When SrRuTeO6 (P312) (-0.75% biaxial strain in the (0001) plane) is calculated with SCAN, the highest spin magnetic moment among all atomic sites is 1.496 μ_B.
When Zr4Sr3BaO12 (P-42m) (biaxial ε∥ = +0.5%, (001) plane) is calculated with PET-OMAD-S (machine-learned potential), the volume per atom is 14.0 Å³/atom.
We ran PET-OMat-S (machine-learned potential) on Pb8PtCo (C222) and found that its volume per atom is 27.8 Å³/atom.
We ran PET-MAD-S 1.6 (machine-learned potential) on BiHgSrNa (F-43m) (biaxial ε∥ = -4.5%, (001) plane) and found that its strain energy is 22.34 meV per atom and its mean biaxial stress (tension positive) is -2.599 GPa.
We ran PBEsol on Hg3MgS2Se2 (R3m) (using the MgCd3S2Se2 cell parameters) and found that its mean distance to the closest neighbouring atom is 2.546 Å and its average distance from the Hg site to its 4 nearest neighbors is 2.587 Å.
We ran r²SCAN on PdK2O2 (Cmc2_1) and found that its formation energy from the elements is -1.21 eV atom⁻¹.
When Be2Pb2S3Se (R3m) is calculated with PBEsol, the formation energy from the elements is -0.48 eV atom⁻¹.
We ran r²SCAN on AlZn3ScO6 (R3m) (ε_biax = -2.25% in the (11-20) plane, all other strains zero) and found that its strain energy is 15.28 meV per atom and its mean biaxial stress (tension positive) is -9.806 GPa.
We ran LDA on C6H20Cl2N2O10 (C2/c) (at a pressure of 1.5 GPa) and found that its calculated min. direct gap is 5.953 eV.
We ran LDA on Au5Ta (P4/mmm) (+0.75% [100] uniaxial strain) and found that its N(E) within ~0.2 eV of EF is 0.462 states/eV per atom, its strain energy is 0.367 meV per atom and its uniaxial stress (tension positive) is 1.017 GPa.
When Cr2YSi2 (I4/mmm) (biaxial ε∥ = +2%, (001) plane) is calculated with r²SCAN, the net spin moment is 0.00 μ_B/atom.
We ran PBEsol on In2Lu2La2O (I4/mmm) and found that its volume per atom is 25.4 Å³/atom.